Calculated properties

When the complex formed by a P-for-N substitution and a Mg-for-Ga substitution in GaN (charge 0, spin 1/2, about C3v symmetry, nucleus: Ga with 4 N at 1.91 to 1.96 Å, 3.74 Å from the atom with the most spin, mean of 6 alike) is calculated with hybrid DFT (HSE06), the e²qQ/h for ⁶⁹Ga is -11.1 MHz, the nuclear quadrupole coupling asymmetry η is 0.63, the N↑ − N↓ in the atom's Voronoi cell is -0.001 electrons and the site-projected net spin of p character (PAW sphere) is -0.001 electrons.